compound  symmetry  method  C44 [GPa]  frequency of the highest optical mode at Γ in the computed cell [1/cm]  Poisson's ratio (Hill)  longitudinal sound velocity v$_l$ (polycrystalline) [km/s]  aggregate shear-wave velocity V$_S$ [km/s]  Θ$_D$ (elastic) [K]
Ag$_2$AlGaO$_4$  C2/m  MACE-MPA-0 (machine-learned potential)  29.23  656.4  0.317  5.948  3.081  448.3